Computed values

Crystal; Symmetry; Theory; Remark; Energy of mixing from HfSeTe and HfSeS in the P3m1 structure [meV/atom]
Hf2Se2TeS; Pm; LDA; doubtful: it includes the strain energy of another functional's geometry; 8.621